Relaxed structures from a DFT study of a Ga vacancy near the interface of SiO2 on the polar faces of Al0.25Ga0.75N

They can include metastable forms and reference structures, such as a clean host or a free molecule. Learned potentials proposed many of the starting structures, and made any amorphous part.

A periodic cell (Al20Ga58H6N75O73Si33, charge +1), relaxed in HSE06:
265
Lattice="11.4786 0 0 -0.4415 11.4701 0 0.8757 -0.6175 24.9292" pbc="T T T"
N 8.502 7.172 0.493
N 2.311 8.831 0.454
N 4.632 11.059 0.594
N 9.411 4.152 0.695
N 3.303 5.711 0.726
N 0.171 6.44 0.717
N 5.43 7.929 0.696
N 6.248 4.888 0.754
N 1.893 0.412 0.878
N 10.382 1.133 0.936
N 7.233 1.901 0.876
N 1.046 3.388 0.856
N 10.766 9.557 0.852
N 7.79 10.317 0.859
N 4.143 2.69 0.96
Ga 8.036 5.403 1.245
Ga 10.302 7.707 1.228
Ga 4.102 9.298 1.213
Ga 6.799 0.081 1.347
Ga 3.756 0.843 1.313
Ga 11.165 4.692 1.334
Ga 1.933 7.029 1.264
Ga 7.227 8.507 1.302
Al 1.065 10.062 1.274
Ga 9.021 2.387 1.405
Ga 2.798 3.969 1.427
Al 5.027 6.169 1.372
Al 9.498 10.854 1.427
Al 0.603 1.651 1.458
Ga 5.917 3.165 1.5
N 8.046 5.449 3.247
N 10.286 7.719 3.219
N 4.116 9.228 3.222
N 1.117 9.983 3.198
N 6.783 0.089 3.304
N 3.739 0.853 3.292
N 0.639 1.642 3.325
N 11.183 4.686 3.284
N 5.014 6.217 3.276
N 1.986 7.013 3.257
N 7.17 8.483 3.263
N 9.457 10.797 3.305
N 8.984 2.402 3.353
N 5.919 3.203 3.416
N 2.819 3.996 3.365
Al 5.427 7.987 3.849
Ga 10.798 9.508 3.838
Ga 1.963 0.327 3.868
Ga 10.337 1.123 3.919
Ga 4.132 2.653 3.94
Ga 1.043 3.434 3.939
Ga 9.406 4.205 3.908
Al 6.325 4.974 3.905
Al 3.273 5.748 3.903
Ga 0.183 6.476 3.853
Ga 8.524 7.222 3.874
Al 2.395 8.759 3.876
Ga 7.673 10.281 3.894
Ga 4.585 11.018 3.913
Ga 7.22 1.872 3.963
N 1.952 0.341 5.82
N 6.329 4.976 5.806
N 3.245 5.755 5.813
N 0.202 6.445 5.835
N 5.419 8.022 5.767
N 2.413 8.739 5.813
N 10.79 9.524 5.791
N 10.333 1.112 5.863
N 7.203 1.842 5.905
N 4.125 2.649 5.886
N 1.007 3.442 5.877
N 9.457 4.213 5.862
N 8.537 7.25 5.865
N 7.64 10.317 5.86
N 4.612 11.005 5.888
Ga 8.995 2.395 6.443
Ga 2.792 3.957 6.445
Al 11.198 4.694 6.436
Al 1.941 6.982 6.409
Ga 10.33 7.748 6.385
Ga 7.18 8.518 6.434
Al 4.152 9.254 6.443
Ga 1.069 10.037 6.442
Ga 9.446 10.782 6.432
Al 6.778 0.089 6.476
Ga 3.712 0.839 6.469
Ga 0.631 1.62 6.461
Ga 5.905 3.187 6.474
Ga 8.091 5.46 6.458
Ga 5.02 6.248 6.49
N 11.197 4.661 8.331
N 1.954 6.958 8.322
N 10.567 7.862 8.31
N 6.772 0.115 8.382
N 3.688 0.882 8.43
N 0.663 1.573 8.413
N 8.992 2.371 8.37
N 5.867 3.221 8.438
N 2.818 3.915 8.387
N 7.972 5.198 8.389
N 6.954 8.647 8.38
N 4.18 9.232 8.368
N 1.09 10.11 8.418
N 9.454 10.765 8.381
N 5.064 6.243 8.502
Al 4.119 2.667 8.933
Ga 2.38 8.763 8.917
Al 1.979 0.378 9.048
Ga 10.329 1.1 8.97
Ga 7.217 1.917 9.019
Ga 1.05 3.378 9.033
Ga 9.466 4.128 9.028
Ga 3.279 5.672 9.03
Ga 0.17 6.419 8.955
Ga 7.69 10.326 9.022
Ga 4.572 11.043 9.025
Ga 10.812 9.608 9.114
Al 6.26 4.932 9.17
Al 5.365 7.984 9.19
N 4.094 2.725 10.77
N 10.309 1.106 10.872
N 9.447 4.098 10.927
N 0.176 6.481 10.868
N 2.366 8.689 10.854
N 7.71 10.287 10.931
N 2.007 0.391 11
N 7.264 1.919 10.97
N 0.995 3.306 10.98
N 3.214 5.719 11.013
N 4.543 11.022 11.018
N 6.309 4.926 11.108
N 10.846 9.592 11.096
Al 1.898 6.954 11.187
N 5.34 8.073 11.159
N 8.564 7.234 11.367
Ga 6.8 0.12 11.521
Ga 3.814 1.004 11.509
Ga 11.206 4.664 11.535
Al 0.557 1.532 11.556
Al 9.036 2.356 11.552
Ga 5.819 3.067 11.586
Ga 2.755 3.885 11.646
Ga 1.204 10.064 11.606
Ga 9.443 10.836 11.586
Ga 8.15 5.338 11.685
Ga 7.183 8.579 11.722
Al 3.941 9.343 11.665
Ga 4.969 6.208 11.828
Ga 10.422 7.755 11.772
O 5.055 1.985 13.03
O 2.667 9.748 13.107
O 11.721 0.916 13.163
O 9.347 2.134 13.237
H 2.803 3.787 13.169
O 6.957 -0.022 13.29
O 11.346 5.161 13.259
H 10.672 7.879 13.29
O 8.659 5.162 13.399
O 7.48 8.95 13.484
O 4.973 6.041 13.643
O 9.084 11.042 13.726
Si 10.317 1.079 13.957
Si 7.485 10.445 14.06
Si 10.053 5.214 14.205
Si 5.181 2.28 14.647
O 3.266 7.701 14.611
Si 2.995 9.28 14.691
O 6.362 3.41 14.776
O 4.384 10.049 14.906
Si 4.12 6.36 14.976
O 3.709 2.73 15.13
O 10.037 6.553 15.145
O 10.168 3.997 15.244
O 2.973 5.235 15.236
O 10.645 1.453 15.486
O 5.57 1.02 15.559
O 6.902 10.517 15.572
O 1.15 3.233 15.704
Si 2.678 3.756 15.831
O 1.878 9.544 15.822
O 7.719 5.593 15.888
Si 5.347 10.927 15.866
Si 11.069 2.942 16.032
Si 7.099 4.076 16.072
O 5.014 6.581 16.345
Si 8.913 6.669 16.286
O 8.623 8.267 16.524
O 10.915 9.636 16.644
O 8.124 3.021 16.736
O 5.904 4.272 17.147
Si 0.96 9.385 17.171
O 4.855 10.57 17.349
O 2.981 3.795 17.392
Si 9.469 9.386 17.355
O 10.607 3.034 17.588
O 8.618 10.741 17.627
Si 5.569 5.765 17.674
O 9.442 6.167 17.73
O 1.077 7.928 17.914
Si 9.047 2.961 18.079
O 1.419 10.532 18.238
O 6.904 6.277 18.488
O 4.376 5.634 18.742
Si 3.121 4.606 18.76
Si 5.361 -0.467 18.908
O 8.842 1.584 18.869
Si 8.413 5.774 18.92
O 9.874 8.909 18.851
Si 8.463 0.028 18.954
O 1.813 5.531 18.977
O 4.49 0.887 19.124
O 8.565 4.163 19.066
O 6.893 -0.105 19.154
Si 1.374 7.057 19.277
Si 1.678 -0.383 19.766
O 3.38 3.421 19.811
O 4.437 9.72 19.79
O 2.104 1.161 19.974
O 2.602 7.794 20.019
Si 3.583 1.846 20.083
Si 9.947 9.84 20.186
O 11.184 10.865 20.188
O 8.896 6.495 20.276
O 11.566 6.891 20.266
O 8.654 10.785 20.264
Si 3.26 9.092 20.716
O 2.131 10.243 20.808
Si 10.174 7.125 21.047
O 10.028 8.715 21.322
O 4.341 1.891 21.505
O 5.806 -0.245 22.093
O 3.642 8.655 22.24
Si 5.253 1.164 22.596
O 10.092 6.459 22.555
O 5.369 4.206 23.231
O 6.152 8.637 23.176
O 11.486 4.286 23.3
O 1.567 7.311 23.264
O 6.439 1.946 23.381
O 10.217 1.919 23.393
O 8.792 4.107 23.403
O 2.77 4.7 23.355
O 7.403 6.254 23.407
O 1.562 0.871 23.521
Ga 6.033 10.376 23.523
O 8.218 -0.566 23.593
O 4.683 6.616 23.558
O 8.736 8.325 23.588
Si 2.715 8.374 23.556
O 4.143 0.649 23.742
Ga 7.028 3.718 23.724
Ga 1.21 5.569 23.683
Si 8.96 6.739 23.678
O 2.026 9.857 23.697
O 10.349 10.341 23.655
Si 10.221 3.462 23.804
Si 6.158 7.235 23.846
Ga 11.294 0.589 23.88
Si 4.218 5.078 23.851
Si 2.734 -0.059 24.047
Si 8.875 9.849 24.017
H 8.072 1.254 24.781
H 1.951 2.749 24.762
H 11.588 9.038 24.762
H 5.115 2.107 24.876

A periodic cell (Al20Ga58H6N75O73Si33, charge +1, net moment 4 μB), relaxed in HSE06:
265
Lattice="11.4786 0 0 -0.4415 11.4701 0 0.8757 -0.6175 24.9292" pbc="T T T"
N 8.503 7.172 0.493
N 2.312 8.831 0.454
N 4.632 11.059 0.594
N 9.412 4.152 0.694
N 3.303 5.71 0.725
N 0.172 6.44 0.716
N 5.43 7.929 0.695
N 6.248 4.887 0.754
N 1.893 0.411 0.877
N 10.383 1.132 0.936
N 7.233 1.9 0.875
N 1.046 3.388 0.855
N 10.766 9.556 0.852
N 7.791 10.316 0.858
N 4.143 2.689 0.959
Ga 8.037 5.402 1.244
Ga 10.303 7.706 1.227
Ga 4.102 9.297 1.212
Ga 6.799 0.081 1.347
Ga 3.756 0.843 1.312
Ga 11.166 4.691 1.333
Ga 1.934 7.029 1.263
Ga 7.228 8.507 1.302
Al 1.066 10.061 1.274
Ga 9.021 2.387 1.404
Ga 2.798 3.968 1.426
Al 5.027 6.168 1.372
Al 9.498 10.853 1.427
Al 0.603 1.65 1.458
Ga 5.917 3.165 1.5
N 8.047 5.449 3.247
N 10.286 7.719 3.219
N 4.117 9.227 3.221
N 1.117 9.982 3.198
N 6.783 0.089 3.303
N 3.74 0.853 3.291
N 0.639 1.642 3.325
N 11.183 4.685 3.283
N 5.015 6.217 3.275
N 1.986 7.012 3.256
N 7.171 8.482 3.263
N 9.457 10.796 3.304
N 8.984 2.401 3.352
N 5.92 3.202 3.415
N 2.819 3.996 3.364
Al 5.427 7.986 3.849
Ga 10.799 9.508 3.837
Ga 1.964 0.326 3.867
Ga 10.337 1.122 3.919
Ga 4.132 2.652 3.94
Ga 1.044 3.433 3.939
Ga 9.407 4.204 3.907
Al 6.325 4.974 3.904
Al 3.273 5.747 3.902
Ga 0.183 6.474 3.852
Ga 8.524 7.221 3.875
Al 2.396 8.758 3.875
Ga 7.674 10.281 3.894
Ga 4.585 11.018 3.913
Ga 7.22 1.871 3.962
N 1.953 0.341 5.82
N 6.329 4.975 5.805
N 3.247 5.754 5.813
N 0.204 6.443 5.834
N 5.419 8.022 5.766
N 2.413 8.739 5.812
N 10.791 9.524 5.79
N 10.333 1.111 5.862
N 7.203 1.841 5.905
N 4.125 2.648 5.886
N 1.008 3.441 5.876
N 9.459 4.211 5.86
N 8.537 7.249 5.867
N 7.64 10.317 5.86
N 4.612 11.005 5.888
Ga 8.995 2.393 6.442
Ga 2.792 3.956 6.444
Al 11.198 4.693 6.435
Al 1.942 6.981 6.409
Ga 10.333 7.748 6.384
Ga 7.18 8.518 6.434
Al 4.151 9.254 6.443
Ga 1.07 10.037 6.442
Ga 9.446 10.78 6.432
Al 6.778 0.089 6.476
Ga 3.712 0.838 6.469
Ga 0.631 1.619 6.461
Ga 5.905 3.187 6.474
Ga 8.091 5.458 6.457
Ga 5.021 6.248 6.489
N 11.197 4.66 8.33
N 1.956 6.957 8.321
N 10.576 7.862 8.307
N 6.771 0.116 8.382
N 3.688 0.882 8.429
N 0.663 1.573 8.413
N 8.992 2.368 8.369
N 5.867 3.22 8.437
N 2.818 3.915 8.387
N 7.971 5.188 8.385
N 6.948 8.654 8.379
N 4.179 9.233 8.368
N 1.09 10.11 8.417
N 9.453 10.763 8.381
N 5.066 6.244 8.502
Al 4.119 2.666 8.933
Ga 2.379 8.763 8.917
Al 1.979 0.377 9.048
Ga 10.329 1.098 8.97
Ga 7.217 1.917 9.019
Ga 1.05 3.377 9.033
Ga 9.467 4.124 9.027
Ga 3.281 5.672 9.03
Ga 0.172 6.417 8.954
Ga 7.688 10.327 9.024
Ga 4.572 11.043 9.025
Ga 10.812 9.608 9.114
Al 6.26 4.93 9.169
Al 5.363 7.986 9.191
N 4.094 2.725 10.769
N 10.308 1.106 10.873
N 9.446 4.098 10.926
N 0.176 6.48 10.867
N 2.366 8.689 10.855
N 7.709 10.287 10.932
N 2.007 0.391 10.999
N 7.265 1.919 10.969
N 0.995 3.306 10.98
N 3.214 5.719 11.013
N 4.542 11.022 11.018
N 6.309 4.926 11.108
N 10.845 9.592 11.097
Al 1.897 6.954 11.187
N 5.34 8.073 11.16
N 8.563 7.236 11.38
Ga 6.8 0.121 11.523
Ga 3.813 1.004 11.509
Ga 11.206 4.664 11.534
Al 0.557 1.532 11.555
Al 9.036 2.356 11.552
Ga 5.819 3.067 11.586
Ga 2.755 3.885 11.646
Ga 1.203 10.064 11.606
Ga 9.442 10.836 11.586
Ga 8.149 5.338 11.687
Ga 7.182 8.58 11.728
Al 3.94 9.343 11.665
Ga 4.969 6.208 11.828
Ga 10.424 7.755 11.775
O 5.055 1.987 13.03
O 2.666 9.749 13.107
O 11.722 0.916 13.163
O 9.349 2.136 13.237
H 2.802 3.788 13.168
O 6.958 -0.015 13.291
O 11.344 5.162 13.259
H 10.687 7.88 13.291
O 8.657 5.158 13.4
O 7.475 8.955 13.489
O 4.973 6.041 13.644
O 9.084 11.044 13.727
Si 10.318 1.08 13.958
Si 7.484 10.45 14.062
Si 10.052 5.214 14.205
Si 5.181 2.282 14.647
O 3.268 7.703 14.61
Si 2.996 9.282 14.691
O 6.362 3.412 14.777
O 4.384 10.052 14.905
Si 4.121 6.361 14.977
O 3.708 2.733 15.129
O 10.035 6.555 15.143
O 10.168 3.999 15.246
O 2.972 5.238 15.237
O 10.646 1.454 15.486
O 5.567 1.023 15.561
O 6.901 10.523 15.575
O 1.15 3.234 15.705
Si 2.678 3.759 15.832
O 1.879 9.545 15.822
O 7.719 5.594 15.888
Si 5.345 10.93 15.867
Si 11.07 2.943 16.033
Si 7.099 4.077 16.072
O 5.015 6.582 16.345
Si 8.912 6.67 16.286
O 8.624 8.268 16.524
O 10.917 9.637 16.644
O 8.125 3.022 16.736
O 5.904 4.273 17.148
Si 0.961 9.386 17.171
O 4.852 10.572 17.349
O 2.983 3.797 17.392
Si 9.47 9.387 17.355
O 10.607 3.034 17.589
O 8.62 10.743 17.627
Si 5.57 5.766 17.674
O 9.443 6.168 17.729
O 1.078 7.929 17.914
Si 9.047 2.962 18.08
O 1.42 10.533 18.238
O 6.905 6.278 18.488
O 4.377 5.635 18.743
Si 3.122 4.607 18.76
Si 5.36 -0.466 18.908
O 8.841 1.585 18.87
Si 8.414 5.775 18.92
O 9.875 8.91 18.851
Si 8.464 0.029 18.954
O 1.813 5.531 18.977
O 4.492 0.889 19.124
O 8.565 4.164 19.066
O 6.894 -0.106 19.152
Si 1.375 7.058 19.277
Si 1.678 -0.382 19.766
O 3.38 3.422 19.812
O 4.437 9.722 19.791
O 2.105 1.162 19.975
O 2.603 7.794 20.02
Si 3.583 1.847 20.084
Si 9.947 9.84 20.186
O 11.184 10.866 20.188
O 8.897 6.496 20.275
O 11.566 6.892 20.266
O 8.655 10.785 20.264
Si 3.261 9.092 20.716
O 2.131 10.243 20.808
Si 10.175 7.125 21.047
O 10.029 8.716 21.322
O 4.341 1.892 21.506
O 5.807 -0.245 22.092
O 3.642 8.656 22.24
Si 5.253 1.164 22.596
O 10.092 6.459 22.554
O 5.37 4.206 23.23
O 6.152 8.636 23.175
O 11.486 4.286 23.299
O 1.568 7.31 23.263
O 6.44 1.946 23.381
O 10.218 1.918 23.392
O 8.792 4.106 23.402
O 2.77 4.699 23.354
O 7.404 6.253 23.407
O 1.563 0.87 23.52
Ga 6.033 10.376 23.523
O 8.218 -0.566 23.593
O 4.683 6.616 23.558
O 8.736 8.324 23.587
Si 2.715 8.373 23.556
O 4.144 0.647 23.741
Ga 7.029 3.718 23.723
Ga 1.21 5.568 23.683
Si 8.96 6.738 23.677
O 2.026 9.857 23.697
O 10.35 10.341 23.654
Si 10.221 3.461 23.803
Si 6.158 7.235 23.846
Ga 11.294 0.589 23.879
Si 4.219 5.078 23.85
Si 2.735 -0.06 24.046
Si 8.875 9.849 24.017
H 8.072 1.253 24.78
H 1.952 2.748 24.761
H 11.588 9.037 24.762
H 5.115 2.107 24.876

A periodic cell (Al20Ga58H6N75O73Si33, net moment 3 μB), relaxed in HSE06:
265
Lattice="11.4786 0 0 -0.4415 11.4701 0 0.8757 -0.6175 24.9292" pbc="T T T"
N 8.5 7.177 0.489
N 2.306 8.835 0.452
N 4.629 11.061 0.595
N 9.409 4.155 0.688
N 6.245 4.89 0.749
N 3.3 5.712 0.723
N 0.169 6.442 0.711
N 5.427 7.931 0.694
N 10.763 9.562 0.846
N 1.889 0.412 0.875
N 10.379 1.134 0.932
N 7.23 1.903 0.873
N 1.042 3.39 0.855
N 7.789 10.32 0.851
N 4.14 2.691 0.96
Ga 8.035 5.406 1.25
Ga 10.302 7.711 1.233
Ga 4.098 9.298 1.22
Ga 3.751 0.845 1.321
Ga 11.162 4.696 1.34
Ga 1.928 7.03 1.272
Ga 7.226 8.51 1.307
Al 1.06 10.062 1.285
Ga 6.798 0.084 1.353
Ga 9.018 2.391 1.408
Ga 2.794 3.971 1.432
Al 5.024 6.17 1.376
Al 9.495 10.855 1.433
Al 0.6 1.653 1.462
Ga 5.915 3.167 1.503
N 8.042 5.45 3.24
N 10.281 7.721 3.208
N 4.111 9.228 3.221
N 1.111 9.982 3.2
N 6.779 0.091 3.302
N 3.734 0.854 3.291
N 0.635 1.644 3.324
N 8.981 2.404 3.35
N 11.178 4.69 3.281
N 5.01 6.218 3.274
N 1.98 7.014 3.255
N 7.166 8.485 3.256
N 9.453 10.797 3.303
N 5.916 3.205 3.414
N 2.815 3.999 3.364
Ga 1.957 0.326 3.876
Ga 10.332 1.123 3.925
Ga 4.129 2.655 3.946
Ga 1.036 3.438 3.945
Ga 9.403 4.209 3.915
Al 6.324 4.977 3.911
Al 3.266 5.752 3.91
Ga 0.171 6.482 3.876
Ga 8.524 7.224 3.885
Al 5.426 7.988 3.855
Al 2.388 8.758 3.885
Ga 10.789 9.501 3.857
Ga 7.67 10.28 3.902
Ga 4.581 11.019 3.919
Ga 7.218 1.874 3.968
N 1.947 0.341 5.821
N 6.328 4.977 5.805
N 3.24 5.758 5.815
N 0.195 6.448 5.837
N 8.532 7.252 5.843
N 5.417 8.024 5.764
N 2.408 8.738 5.814
N 10.78 9.521 5.793
N 10.328 1.116 5.86
N 7.2 1.843 5.905
N 4.123 2.649 5.885
N 1.004 3.444 5.875
N 9.455 4.216 5.86
N 7.634 10.318 5.857
N 4.608 11.007 5.886
Ga 8.994 2.401 6.449
Ga 2.788 3.959 6.448
Al 11.195 4.703 6.446
Al 1.926 6.981 6.428
Ga 7.188 8.509 6.444
Al 4.148 9.251 6.445
Ga 9.443 10.781 6.437
Al 6.776 0.088 6.479
Ga 3.706 0.839 6.473
Ga 0.626 1.623 6.463
Ga 5.904 3.192 6.48
Ga 8.095 5.477 6.47
Ga 5.018 6.25 6.492
Ga 10.316 7.753 6.494
Ga 1.054 10.032 6.453
N 11.2 4.665 8.334
N 1.951 6.95 8.336
N 6.77 0.117 8.38
N 3.684 0.882 8.43
N 0.661 1.582 8.409
N 8.993 2.373 8.371
N 5.864 3.221 8.439
N 2.82 3.912 8.385
N 7.973 5.199 8.386
N 10.378 7.803 8.368
N 6.952 8.645 8.376
N 4.177 9.231 8.364
N 1.079 10.114 8.415
N 9.451 10.773 8.376
N 5.065 6.242 8.498
Al 4.117 2.667 8.933
Ga 0.083 6.484 8.933
Ga 2.366 8.763 8.897
Al 1.965 0.371 9.033
Ga 10.33 1.094 8.963
Ga 7.219 1.917 9.016
Ga 1.043 3.392 9.028
Ga 9.467 4.141 9.021
Ga 3.274 5.675 9.018
Ga 7.693 10.313 9.008
Ga 4.571 11.039 9.018
Ga 10.771 9.502 9.052
Al 6.268 4.937 9.165
Al 5.369 7.985 9.182
N 4.091 2.72 10.771
N 2.365 8.693 10.839
N 10.308 1.11 10.869
N 9.445 4.098 10.925
N 0.172 6.478 10.864
N 7.702 10.289 10.922
N 1.997 0.389 10.988
N 7.264 1.918 10.967
N 0.997 3.307 10.977
N 3.217 5.717 11.007
N 4.541 11.02 11.012
N 6.307 4.924 11.107
Al 1.892 6.952 11.132
N 10.835 9.58 11.07
N 5.337 8.073 11.154
N 8.556 7.232 11.377
Ga 6.799 0.119 11.516
Ga 3.8 0.992 11.476
Al 0.555 1.537 11.548
Al 9.035 2.359 11.546
Ga 11.208 4.674 11.519
Ga 1.176 10.052 11.538
Ga 9.447 10.826 11.535
Ga 5.819 3.067 11.581
Ga 2.753 3.889 11.641
Ga 8.152 5.342 11.681
Ga 7.186 8.576 11.712
Al 3.934 9.338 11.661
Ga 4.967 6.209 11.817
Ga 10.416 7.751 11.751
O 5.075 2.001 13.036
O 2.711 9.717 13.109
O 11.724 0.938 13.162
O 9.339 2.136 13.236
H 2.807 3.79 13.165
O 6.956 -0.018 13.288
O 11.34 5.132 13.259
H 10.673 7.877 13.271
O 8.648 5.148 13.405
O 7.473 8.955 13.478
O 4.973 6.052 13.641
O 9.087 11.045 13.732
Si 10.314 1.079 13.946
Si 7.494 10.451 14.048
Si 10.048 5.203 14.197
Si 5.195 2.28 14.647
O 3.277 7.697 14.675
Si 3.015 9.276 14.692
O 6.367 3.417 14.798
O 4.397 10.048 14.933
Si 4.136 6.353 14.984
O 3.719 2.717 15.141
O 10.037 6.546 15.14
O 2.991 5.225 15.246
O 10.168 4.002 15.261
O 10.645 1.453 15.48
O 5.587 1.024 15.567
O 6.922 10.523 15.57
O 1.158 3.228 15.705
Si 2.688 3.747 15.831
O 1.88 9.557 15.813
O 7.728 5.583 15.912
Si 5.37 10.932 15.869
Si 11.075 2.937 16.026
Si 7.113 4.065 16.09
Si 8.925 6.662 16.288
O 5.042 6.555 16.351
O 8.631 8.26 16.532
O 8.139 3.006 16.749
O 10.917 9.643 16.651
O 5.929 4.253 17.182
Si 0.968 9.392 17.16
O 2.988 3.787 17.395
Si 9.472 9.383 17.359
O 4.895 10.579 17.362
O 10.626 3.023 17.589
O 8.615 10.734 17.642
Si 5.588 5.751 17.685
O 9.46 6.168 17.735
O 1.084 7.937 17.912
Si 9.069 2.953 18.085
O 1.43 10.538 18.23
O 6.919 6.27 18.505
O 4.388 5.629 18.748
Si 3.129 4.605 18.756
Si 5.377 -0.459 18.917
O 8.868 1.58 18.885
Si 8.433 5.77 18.924
O 9.879 8.905 18.854
Si 8.474 0.028 18.971
O 1.824 5.536 18.967
O 4.496 0.891 19.124
O 8.591 4.16 19.07
O 6.904 -0.086 19.188
Si 1.385 7.062 19.271
Si 1.687 -0.381 19.757
O 3.38 3.424 19.816
O 4.448 9.726 19.795
O 2.109 1.163 19.971
O 2.615 7.798 20.011
Si 3.587 1.849 20.083
Si 9.96 9.836 20.187
O 11.192 10.867 20.177
O 8.915 6.492 20.279
O 11.581 6.888 20.267
O 8.665 10.777 20.277
Si 3.269 9.094 20.716
O 2.137 10.243 20.8
Si 10.192 7.122 21.052
O 10.054 8.714 21.323
O 4.346 1.892 21.504
O 5.798 -0.249 22.101
O 3.643 8.653 22.239
Si 5.252 1.164 22.6
O 10.098 6.462 22.559
O 5.367 4.206 23.229
O 6.152 8.638 23.173
O 11.484 4.29 23.291
O 2.77 4.705 23.347
O 1.568 7.313 23.257
O 6.441 1.948 23.376
O 10.222 1.923 23.383
O 8.789 4.103 23.391
O 7.406 6.259 23.404
O 1.56 0.872 23.514
Ga 6.029 10.376 23.534
O 8.213 -0.564 23.585
O 4.685 6.616 23.554
O 8.739 8.332 23.575
Si 2.713 8.377 23.558
O 10.344 10.35 23.639
O 4.137 0.658 23.741
Ga 7.027 3.721 23.728
Ga 1.208 5.571 23.687
Si 8.962 6.747 23.679
O 2.029 9.863 23.683
Si 10.22 3.465 23.8
Si 6.158 7.237 23.848
Ga 11.292 0.593 23.883
Si 4.217 5.08 23.852
Si 2.731 -0.057 24.047
Si 8.873 9.855 24.013
H 8.068 1.255 24.779
H 1.948 2.752 24.761
H 11.587 9.043 24.756
H 5.108 2.109 24.877
